DFT results

| crystal | space group | case | theory | remark | mean electron effective mass [m_e] | observed |
|---|---|---|---|---|---|---|
| Mg3Cd2ZnTe6 | P-4m2, tetragonal | - | LDA | - | 0.12 | - |
| LaScO3 | P3m1 | - | r²SCAN | - | 1.03 | - |
| BaScGeF | P4/nmm, tetragonal | - | GLLB-SC | - | 2.48 | - |
| CO2 | Pa-3, cubic | uniaxially strained by +1.5% along [110] | HSE06+D3 | - | 0.71 | - |
| ordered Hf0.5Zr0.5O2 | P-4m2, tetragonal | +1.2% isotropic strain within the (001) plane | PBEsol | - | 0.78 | - |
| Ba2ZnF6 | I4/mmm, tetragonal | ε_biax = -3% in the (110) plane, all other strains zero | PBEsol | - | 0.57 | - |
| WO3 | Pbcn | +3.6% uniaxial strain along [001] | HSE06 | doubtful | 0.40 | unstrained WO3 (P21/c): electron mass 0.9 m_e (298 K, approximate value) |
| ScHfNO2 | I212121, orthorhombic | - | PBEsol | - | 0.60 | - |